First-principles data

r²SCAN+rVV10 gives cubic Sr3LaP3 (P213) (at a temperature of 300 K) a lattice thermal conductivity of 2.0 W/(m K), an isotopically pure lattice thermal conductivity of 2.0 W/(m K), a lattice thermal conductivity in 100 nm grains of 1.5 W/(m K), a lattice thermal diffusivity of 1.4 mm²/s, an isochoric heat capacity of 1.42 MJ/(m³ K) and a heat capacity weighted anharmonic linewidth percent of frequency of 1.9.